DFT results

SnP4O12 (C2/c) was studied in DFT-r2SCAN, where its mean Sn Bader volume equals 9.3 Å³, its mean P Bader volume equals 2.8 Å³ and its mean O Bader volume equals 15.0 Å³. C14H10ClNO3S (P-1) was studied in r2SCAN+rVV10, where its mean C Bader volume equals 10.2 Å³, its mean H Bader volume equals 6.4 Å³, its mean O Bader volume equals 18.9 Å³, its mean N Bader volume equals 11.2 Å³, its mean S Bader volume equals 5.9 Å³ and its mean Cl Bader volume equals 29.2 Å³. Within DFT-r2SCAN, La2MgPt3Zn4 (P-4m2) is found to have a mean La Bader volume of 21.8 Å³, a mean Mg Bader volume of 6.5 Å³, a mean Pt Bader volume of 27.0 Å³ and a mean Zn Bader volume of 16.6 Å³. Tl3AgPu2Se6 (C2/m) was studied in r2SCAN+rVV10, where its mean Tl Bader volume equals 30.1 Å³, its mean Ag Bader volume equals 20.4 Å³, its mean Pu Bader volume equals 20.3 Å³ and its mean Se Bader volume equals 31.0 Å³. NbMnB4 (P6/mmm) was studied in DFT-r2SCAN, where its mean Nb Bader volume equals 11.3 Å³, its mean Mn Bader volume equals 8.6 Å³ and its mean B Bader volume equals 7.9 Å³. Within DFT-r2SCAN, Sr2ZnSn3 (P63/mmc) is found to have a mean Sr Bader volume of 21.4 Å³, a mean Zn Bader volume of 22.7 Å³ and a mean Sn Bader volume of 39.1 Å³. Within r2SCAN+rVV10, C17H15BrO4 (P-1) is found to have a mean C Bader volume of 9.8 Å³, a mean H Bader volume of 6.4 Å³, a mean O Bader volume of 14.4 Å³ and a mean Br Bader volume of 36.3 Å³. RbNiPuSe3 (P21/m) was studied in r2SCAN+rVV10, where its mean Rb Bader volume equals 27.7 Å³, its mean Ni Bader volume equals 13.7 Å³, its mean Pu Bader volume equals 20.4 Å³ and its mean Se Bader volume equals 34.8 Å³.